Simulation summary

When a neutral C interstitial in Hf3TaAl2C2 (P3m1) (32-atom cell, from the pure elements) is calculated with SCAN (remark: doubtful: it includes the strain energy of another functional's geometry), the defect formation energy is 0.9 eV.